First-principles data

r2SCAN molecular dynamics run on initially bare cubic TaN(100), then modified (added F: 5.2 per nm²), recoil ejection of F from the surface, kick along the outward normal to the F atom, which has 1 F-Ta bond to the surface and is outermost, 0.77 nm² cell at 0 K (remark: not checked against measurements; r2SCAN probably overstates the slab's magnetism) finished: estimated outward kinetic energy of the ejected F atom after a recoil of 8.717 eV = 2.68 eV
r2SCAN molecular dynamics run on initially bare amorphous HfO2, then modified (O replaced by 2 F: 0.8 per nm²), recoil ejection of F from the surface, kick along the outward normal to the F atom, which has 2 F-Hf bonds to the surface and lies 0.57 Å below the highest atom, 1.19 nm² cell at 0 K (remark: not checked against measurements; the fragment may still share charge with the slab where its flight was stopped; a learned potential made the glass) finished: estimated outward kinetic energy of the ejected F atom after a recoil of 9.467 eV = 0.48 eV